DFT results

ScPdGa2 (Pnma, #62)
functional: r²SCAN
reflectance (450 nm): 53 %
reflectance (550 nm): 56 %
reflectance (633 nm): 56 %
reflectance (650 nm): 56 %

Co7Ga (Fm-3m)
functional: r²SCAN
reflectance (450 nm): 55 %
reflectance (550 nm): 58 %
reflectance (633 nm): 66 %
reflectance (650 nm): 67 %

Au4Zn2AlSn (R-3m, #166)
functional: r²SCAN
reflectance (450 nm): 78 %
reflectance (550 nm): 77 %
reflectance (633 nm): 80 %
reflectance (650 nm): 81 %

Ho2Mo3Si4 (P21/c, #14)
functional: r²SCAN
reflectance (450 nm): 47 %
reflectance (550 nm): 48 %
reflectance (633 nm): 49 %
reflectance (650 nm): 49 %

NbV5C3 (C2/m, #12)
functional: r²SCAN
reflectance (450 nm): 51 %
reflectance (550 nm): 54 %
reflectance (633 nm): 53 %
reflectance (650 nm): 53 %

TiMn2 (P63/mmc, #194)
functional: r²SCAN
reflectance (450 nm): 53 %
reflectance (550 nm): 55 %
reflectance (633 nm): 57 %
reflectance (650 nm): 57 %

ordered Hf0.5Ti1.5Sb (I4mm, #107)
functional: r²SCAN
reflectance (450 nm): 39 %
reflectance (550 nm): 45 %
reflectance (633 nm): 50 %
reflectance (650 nm): 51 %

ordered NiGa0.8Al0.2 (P4/mmm, #123)
functional: r²SCAN
reflectance (450 nm): 44 %
reflectance (550 nm): 43 %
reflectance (633 nm): 36 %
reflectance (650 nm): 36 %

Y8GeSi3Te4 (R-3m, #166)
functional: r²SCAN+rVV10
reflectance (450 nm): 33 %
reflectance (550 nm): 35 %
reflectance (633 nm): 39 %
reflectance (650 nm): 39 %

HfPt5P (P4/mmm, #123)
functional: r²SCAN
reflectance (450 nm): 56 %
reflectance (550 nm): 53 %
reflectance (633 nm): 54 %
reflectance (650 nm): 54 %

LuNi2B2 (C2/c, #15)
functional: r²SCAN
reflectance (450 nm): 45 %
reflectance (550 nm): 52 %
reflectance (633 nm): 53 %
reflectance (650 nm): 54 %

Pd2Ga (Pnma, #62)
functional: r²SCAN
reflectance (450 nm): 52 %
reflectance (550 nm): 59 %
reflectance (633 nm): 63 %
reflectance (650 nm): 63 %

Y5AsTe4 (I4/mmm)
functional: r²SCAN+rVV10
reflectance (450 nm): 24 %
reflectance (550 nm): 21 %
reflectance (633 nm): 23 %
reflectance (650 nm): 25 %

V2RuGa (F-43m, #216)
functional: r²SCAN
reflectance (450 nm): 61 %
reflectance (550 nm): 60 %
reflectance (633 nm): 58 %
reflectance (650 nm): 58 %

Ca3Pd4Sb2 (C2/m)
functional: r²SCAN
reflectance (450 nm): 39 %
reflectance (550 nm): 47 %
reflectance (633 nm): 55 %
reflectance (650 nm): 55 %

LaMgRu (P-62m, #189)
functional: r²SCAN
reflectance (450 nm): 61 %
reflectance (550 nm): 63 %
reflectance (633 nm): 64 %
reflectance (650 nm): 64 %

ZrNbW14 (Cmmm, #65)
functional: r²SCAN
reflectance (450 nm): 53 %
reflectance (550 nm): 55 %
reflectance (633 nm): 59 %
reflectance (650 nm): 60 %

La2RhPd3Ga4 (P-4m2, #115)
functional: r²SCAN
reflectance (450 nm): 47 %
reflectance (550 nm): 57 %
reflectance (633 nm): 59 %
reflectance (650 nm): 60 %

Ca4AuSnN2 (Amm2, #38)
functional: r²SCAN
reflectance (450 nm): 38 %
reflectance (550 nm): 30 %
reflectance (633 nm): 29 %
reflectance (650 nm): 29 %

Li4MgPt2In (P-4m2, #115)
functional: r²SCAN
reflectance (450 nm): 53 %
reflectance (550 nm): 76 %
reflectance (633 nm): 78 %
reflectance (650 nm): 78 %

Ba2PdGe (Amm2, #38)
functional: r²SCAN
reflectance (450 nm): 42 %
reflectance (550 nm): 43 %
reflectance (633 nm): 40 %
reflectance (650 nm): 39 %

Ir2InB2 (I4/mmm, #139)
functional: r²SCAN
reflectance (450 nm): 42 %
reflectance (550 nm): 44 %
reflectance (633 nm): 42 %
reflectance (650 nm): 42 %

Nb4VMo (P-3m1, #164)
functional: r²SCAN
reflectance (450 nm): 57 %
reflectance (550 nm): 59 %
reflectance (633 nm): 61 %
reflectance (650 nm): 61 %

Au6Sn2Ge (C2/m, #12)
functional: r²SCAN
reflectance (450 nm): 68 %
reflectance (550 nm): 71 %
reflectance (633 nm): 73 %
reflectance (650 nm): 73 %